## cubic SrCaAuSb (F-43m), uniaxial ε_[100] = +1.5%, ε⊥ = 0
DFT-r2SCAN results
remark: without LO-TO splitting
ω_max(Γ): 148 cm⁻¹

## rhombohedral ordered Cd0.25Zn0.75Se (R3m), +2.4% (11-20) biaxial strain
DFT-HSE06 results
ε⊥ (normal to the (11-20) plane): -1.745 %

## hexagonal PbSTe (P63mc)
HSEsol results
remark: doubtful
electronic DOS in a window of about ±0.2 eV centered on the Fermi energy: 0.801 states/eV per atom

## CdHg4SeS2Te2 (Cm)
Stillinger-Weber (force field) results
G_VRH: 18.79 GPa
aggregate Young's modulus Y (VRH): 50.37 GPa
highest Γ-point phonon frequency of the simulation cell: 335.5 cm⁻¹
formation energy referenced to the Cm phases of CdHg4Se3Te2 and CdHg4S3Te2: 0.651 meV per atom
ν_VRH: 0.341
aggregate compressional wave velocity VP: 3.208 km/s